Bi2NiFeHf2 (I-42d) | DFT (r2SCAN) | magnetization M: 0.0 μ_B/atom
InBa2Ge (P2_1/m) | DFT (r2SCAN) | magnetization M: 0.0 μ_B/atom
NpAcYO6 (P-31c) | DFT (r2SCAN) | magnetization M: 0.1 μ_B/atom
AgZrBr6 (C2/m) | r²SCAN+rVV10 | magnetization M: 0.0 μ_B/atom
Ni2GeSe4 (Pnma) | DFT (r2SCAN) | magnetization M: 0.0 μ_B/atom
ULiAsO (P4/nmm) | DFT (r2SCAN) | magnetization M: 0.5 μ_B/atom
FeMnTiSb (F-43m) | DFT (r2SCAN) | magnetization M: 1.1 μ_B/atom
Cu2AgCl6 (P-1) | r²SCAN+U+rVV10 | magnetization M: 0.3 μ_B/atom
Fe3La2B5 (C2) | DFT (r2SCAN) | magnetization M: 0.0 μ_B/atom
V2CaO4 (P2_1/c) | r²SCAN+U | magnetization M: 0.0 μ_B/atom
Co4FeTi3 (P4/mmm) | DFT (r2SCAN) | magnetization M: 0.9 μ_B/atom
Fe3Si4 (C2/m) | DFT (r2SCAN) | magnetization M: 0.0 μ_B/atom